Simulation summary

Crystal; Space group; Theory; Lowest optical phonon at the zone centre (negative if imaginary) [cm⁻¹]
ordered Cd₀.₇₅Hg₀.₂₅S; R3m; SG4; 24.27